{"formula": "TiO(SO4)", "sg": "C2/c", "case": "(100) face", "xc": "r2SCAN+rVV10", "specific surface energy [J m-2]": 0.61}
{"formula": "NaHf4Tc3Pd2(001)", "sg": "P4/mmm", "case": "another cut", "xc": "r2SCAN meta-GGA", "specific surface energy [J m-2]": 0.71}